Computed values

Ta5CuBiAg5Cs12Te20Se4 in F222, (001) slab; r2SCAN+rVV10 (remark: may be polar); surface energy per unit area 0.21 J m-2
GaZn3AgS5 in P1, (010) slab; r2SCAN; surface energy per unit area 0.42 J m-2
In23EuAs8Se23Br in Cm, (001) slab; r2SCAN+rVV10; surface energy per unit area 0.54 J m-2
Nb2CSe2 in P63mc, (0001) surface; r2SCAN+rVV10; surface energy per unit area 0.21 J m-2
Nb3AlO6 in P6_322, (0001) slab; r2SCAN; surface energy per unit area 1.53 J m-2
Zn8CuCa7O16 in Pmn2_1, (100) slab; PBEsol; surface energy per unit area 1.21 J m-2
CuAl3PN5 in P21, (101) surface; r2SCAN; surface energy per unit area 2.06 J m-2
BeTi3Ge4Sb2 in P4/nmm, (001) slab; r2SCAN; surface energy per unit area 0.91 J m-2
HgPdMn in I4mm, (211) slab; r2SCAN; surface energy per unit area 1.19 J m-2
PdBe11Se12 in P321, (10-11) slab; r2SCAN (remark: perhaps lowered by a distortion); surface energy per unit area 0.09 J m-2
LiBi3O8 in Immm, (110) surface; r2SCAN+rVV10; surface energy per unit area 0.77 J m-2
AlHgMg in P-3m1, (0001) slab; r2SCAN; surface energy per unit area 0.42 J m-2
MnMg4Ge3O12 in R-3, (10-11) slab; r2SCAN+U; surface energy per unit area 1.41 J m-2
Hg2PtPd in Cmcm, (010) slab; r2SCAN; surface energy per unit area 0.70 J m-2
Mg2PN3 in Cc, (010) slab; r2SCAN; surface energy per unit area 1.72 J m-2
Ru7Ti6Mg in R-3, (11-20) slab; r2SCAN; surface energy per unit area 2.70 J m-2